Compound & Case & Method & Remark & Result \\
\hline
N3≡Ga• dangling bond near the HfO$_{2}$/GaN(0001) interface & 0.7 Å into the GaN from interface 1, the Ga face, (0001), of GaN against HfO2, total charge 0, reaction: Ga• + NH3 → Ga-NH2 + H & RPBE & one path at one site in one model; the released atom ends up bonded, not free; not checked against measurements & transition-state energy relative to the isolated neutral dangling bond and gas-phase NH$_{3}$ 2.18 eV \\
Ge dangling bond with two Ge and one Si back-bond near the SiO$_{2}$/Si$_{0.25}$Ge$_{0.75}$(001) interface, the Si$_{0.25}$Ge$_{0.75}$ relaxed & 0.5 Å into the Si0.25Ge0.75 from interface 2, total charge 0, reaction: Ge• + NH3 → Ge-NH2 + H & RPBE & one path at one site in one model; the bonds that change differ from those named; the released atom ends up bonded, not free; not checked against measurements & transition-state energy relative to the isolated neutral dangling bond and gas-phase NH$_{3}$ 1.46 eV; final-state energy, E$_{FS}$, with the bare neutral dangling bond and NH$_{3}$ in the gas phase as the energy zero 1.20 eV \\